PBEsol on HSE06 geometries gives the complex formed by a vacancy on the Si sublattice and interstitial H (V_{Si}–H_{i}) in 4H-carborundum (4H polytype, charge -2, spin 1/2, on the quasi-cubic site of Si, about C1 symmetry, nucleus: C with 4 Si at 1.87 to 1.90 Å, 2.91 Å from the atom with the most spin) a ¹³C isotropic hyperfine parameter a_iso of 11.9 MHz, an anisotropic ¹³C HFC A_aniso (A∥ = A_iso + 2A_aniso) of 4.26 MHz and a net spin within the atom's Voronoi cell of 0.039 electrons.